We ran rev-vdW-DF2 on the reaction SiBr2Cl* → SiBrCl* + Br* on Si-terminated ZrSi2(021) (axes c < a < b) (remark: not checked against measurements) and found that its ΔE of reaction with adsorbates at infinite separation is -0.81 eV.
We ran ωB97M-V/C-PCM//B3LYP-D4 on the aqueous cleavage of the Si-Si bond of SiF-Si at a corner of a ten-atom cage cut from silicon and capped with H, as on a (111) face (a cluster model of silicon) by F⁻ (3 added explicit waters, c(etchant) = 1 mol/L, along the associative path) (remark: this method missed its lab check; no saddle was found, so a constrained structure stands in for it) and found that its G(TS2) − G(separated reactants) for the Si–Si bond-breaking step at 25 °C is 63.1 kJ/mol and its Gibbs free energy of TS3 (Si-O bond formation) relative to the separated reactants at 25 °C is 66.4 kJ/mol.
When the reaction SiBrI3* → SiBrI2* + I* on HfSi(210) is calculated with non-spin-polarized r²SCAN+rVV10//rev-vdW-DF2 in VASP (remark: the same calculation in rev-vdW-DF2 missed its lab check; these minima needn't be the lowest), the intrinsic forward barrier from the minimum immediately before the transition state is 0.062 eV and the reverse activation barrier from the local minimum immediately after the transition state is 0.041 eV.
When gaseous MoMeF4⁻ (triplet, anion of: tetrafluoro(methyl)molybdenum) is calculated with ωB97X-D3(BJ), the zero-point energy correction is 1.177 eV.
We ran LAK on r²SCAN geometries on an In atom (bonded to 6 O; 3.81 Å from the defect) at interstitial H (charge -1; as H on metal; nearest metals In at 1.8 Å, In at 2.0 Å, Ga at 2.1 Å, In at 2.6 Å and In at 3.5 Å) in amorphous mixed oxide of indium, gallium and zinc in the atomic proportions 4:2:3 (remark: such values missed their lab check, which had only other elements; a learned potential made the glass; usually not the lowest form at this charge) and found that its C_Q (e²qQ/h) of ¹¹⁵In is 95 MHz.
We ran r2SCAN on Mo_Sc at the Σ5 (210)[001] STGB in L1₂ Al3Sc (A = 1.12 nm² per solute) (remark: not checked against measurements) and found that its free-surface minus interface segregation energy per solute atom (Rice-Wang, negative = embrittling), with the most stable site on either fracture surface is -0.24 eV, its segregation-induced change in ideal work of fracture per unit area, solute at its most stable site on either fracture surface is -0.03 J/m2 and its energy to transfer the solute from a substitutional site in bulk Al3Sc to its most stable site on either fracture surface is -0.66 eV.
We ran RPBE//rev-vdW-DF2 on CH3NC(CH3)N adsorbed on Al-terminated RuAl(100) (remark: the same calculation in rev-vdW-DF2 missed its lab check; the program warned about an electronic state) and found that its formation energy (gas-phase references: CH4, NH3, H2) is 3.26 eV.
We ran r2SCAN on an O atom (bonded to 3 In and 1 Ga; to 4 In and 1 Ga without the defect; 3.21 Å from the defect) at an O vacancy holding two H (charge 0; as two H on metals; the missing O was bonded to 4 In; nearest metals In at 2.1 Å, In at 2.2 Å, In at 2.6 Å, In at 2.6 Å and In at 3.5 Å) in In-Ga-O in the amorphous phase (In:Ga at. ratio 2:1) (remark: such values missed their lab check; a learned potential made the glass) and found that its C_Q(¹⁷O) is 1.98 MHz and its asymmetry parameter of the nuclear quadrupole interaction is 0.74.
We ran LC-ωPBE-D3(BJ)/SMD//B3LYP-D4 on the aqueous cleavage of the Si-H bond of Si(OSiH3)3-H (a cluster model of silicon's native oxide) by H2F3⁻ (3 further explicit waters, etchant at 1 mol/L, an alternative to the lowest path found, associative path) (remark: this method missed its lab check) and found that its overall free-energy barrier ΔG‡ (25 °C, largest climb from the reactants or any earlier minimum) is 85.8 kJ/mol.
We ran PBEsol ΔSCF on HSE06 geometries on a C atom (bonded to 1 O at 1.43 Å and 3 Si at 1.88 to 1.95 Å; bonded to the added O; 0.7 Å into the 4H-SiC from the interface at the C face (000-1) of 4H-SiC) at interstitial O (charge -2; 0.6 Å into the amorphous SiO2 from the interface at the C face (000-1) of 4H-SiC) in a stack of SiO2 (nitrided) on SiC (4H polytype, polar planes) (remark: atoms' shifts narrowly missed their lab check; one small model of the interface; a lower structure may be missing) and found that its defect-induced shift in the C 1s binding energy of the same atom is -1.62 eV, its initial-state part of the defect-induced C 1s BE shift (same atom, with vs. without the defect) is -1.63 eV and its ΔEB^final(C 1s), screening term only, vs. the same atom without the defect is 0.01 eV.
We ran r2SCAN on LiAg2Ge (space group Fm-3m) (remark: not checked against measurements) and found that its Li s contribution to the projected density of states at the Fermi level is 2 %, its Li p contribution to the projected density of states at the Fermi level is 2 %, its Ag s contribution to the projected density of states at the Fermi level is 10 %, its Ag p contribution to the projected density of states at the Fermi level is 7 %, its Ag d contribution to the projected density of states at the Fermi level is 15 % and its Ge s contribution to the projected density of states at the Fermi level is 6 %.
We ran rev-vdW-DF2 on an adlayer of TaCp on Si-terminated TaSi2(10-12) (1.53 nm² cell) (remark: the surface itself rearranges) and found that its work function at a coverage of 3.9 per nm² is 3.64 eV and its Δq_Bader per adsorbate (mean, negative for electron gain) at 3.9 nm⁻² is 0.50 e.
We ran r2SCAN on an O atom (bonded to 2 In, 1 Ga and 1 Zn at 1.90 to 2.36 Å) in amorphous mixed oxide of indium, gallium and zinc in the atomic proportions 2:1:2 (no defects, quench #3) (remark: such values missed their lab check; a learned potential made the glass) and found that its C_Q(¹⁷O) is -3.73 MHz and its asymmetry parameter of the nuclear quadrupole interaction is 0.69.
We ran scalar-relativistic Hartree-Fock on a neutral Si atom interacting with a neutral Cl atom in vacuum (lowest-energy electronic solution found, head-on encounter, energy as ECM) (remark: not checked against measurements) and found that its closest-approach distance at 1000 eV is 0.423 angstrom and its closest-approach distance at 3000 eV is 0.2567 angstrom.
We ran ωB97M-V//ωB97X-D3(BJ) on gaseous CBr2I2 (name: dibromodiiodomethane) and found that its ΔE for cation relaxation from the neutral equilibrium structure to a rearranged structure is -0.31 eV and its energy of the relaxed anion relative to the anion at the neutral geometry is -0.68 eV.
When gaseous NiF(acac) (name: (acetylacetonato)fluoronickel) is calculated with PBE0-D3(BJ)//ωB97X-D3(BJ) (remark: not checked against measurements), the IE_v is 9.18 eV, the electron affinity (adiabatic) is 1.30 eV and the vertical detachment energy of the anion is 1.66 eV.
When an extra Rh atom in amorphous W2C (relaxed from the largest voids, mean over sites) is calculated with PBEsol on r²SCAN geometries (remark: the same calculation in r2SCAN missed its lab check; a learned potential made the glass; the glass settled further at some sites; other atoms move most in some hops; single hops understate the barrier to diffusion), the minimum single-hop barrier is 2.26 eV and the solution energy at the saddle point of the lowest-barrier hop, relative to bulk Rh is 2.49 eV.
When Ga-site Al (AlGa) in zincblende gallium phosphide (N_defect = 1E+20 cm-3, zero defect charge) is calculated with HSE06 (partly with r²SCAN force constants) + T-matrix and Boltzmann transport (remark: the same calculation in r2SCAN missed its lab check), the phonon thermal conductivity kph at 300 K for a Casimir length of 20 nm is 7.48 W/m-K, the phonon thermal conductivity kph at 300 K for a Casimir length of 100 nm is 19.0 W/m-K and the phonon thermal conductivity kph at 300 K for a Casimir length of 1000 nm is 47.1 W/m-K.
We ran HSE06 (partly with r²SCAN force constants) + T-matrix and Boltzmann transport on a Mo interstitial defect (Mo_i) in 4H-silicon carbide (space group #186) (4H polytype, neutral charge state, defect concentration 1 × 10²⁰ cm⁻³, directionally averaged) (remark: the same calculation in r2SCAN missed its lab check; from a small supercell, whose images affect the defect strongly) and found that its phonon thermal conductivity kph at 300 K for a Casimir length of 20 nm is 21.0 W/m-K, its phonon thermal conductivity kph at 300 K for a Casimir length of 100 nm is 39.3 W/m-K and its phonon thermal conductivity kph at 300 K for a Casimir length of 1000 nm is 67.4 W/m-K.
When the reaction Ru(dmbd)* → Ru(CH3C(CH)C(CH2)CH3)* + H* on Ru(10-15) (dmbd: 2,3-dimethylbutadiene) is calculated with rev-vdW-DF2, the length of the breaking C-H bond in the transition state is 1.63 angstrom, the transition-state imaginary-mode wavenumber with immobile slab atoms, sign dropped is 892 cm-1, the net adsorbate charge at the transition state from Bader analysis is -0.37 e and the change in forward activation energy on including zero-point energy is -0.15 eV.
When the gas-phase dissociative electron attachment e⁻ + Ir(C5Me5)(cod) → Ir(cod)⁻ + C5Me5 (cod: 1,5-cyclooctadiene) is calculated with ωB97M-V//ωB97X-D3(BJ) (remark: not checked against measurements), the 0 K thermochemical limit for the reaction is 4.81 eV.
We ran LAK on r²SCAN geometries on an O atom (bonded to 1 In and 2 Ga at 1.85 to 2.08 Å) (the lower in coupling of 2 such) in amorphous In-Ga-Zn oxide (In:Ga:Zn = 1:4:1) (defect-free, quenched sample 2) (remark: such values missed their lab check; a learned potential made the glass) and found that its C_Q(¹⁷O) is 5.49 MHz.
When an O atom (bonded to 2 In, 1 Ga and 1 Zn; 3.77 Å from the defect) at an O vacancy holding one H (charge +1; as H on metal; the missing O was bonded to 1 In, 1 Ga and 1 Zn; nearest metals In at 1.9 Å, Ga at 2.3 Å, Zn at 2.4 Å, In at 2.8 Å and In at 3.4 Å) in amorphous InGaZnO4 is calculated with LAK on r²SCAN geometries (remark: such values missed their lab check; a learned potential made the glass), the C_Q(¹⁷O) is -1.98 MHz.
We ran HISS on oxygen vacancy in amorphous In–Ga–Zn–O (In:Ga:Zn = 3:1:1) (sample #2, 168 atoms) (remark: a learned potential made the glass; not checked against measurements) and found that its percolation barrier for migration, referenced to the deepest site, charge +2 is 1.69 eV.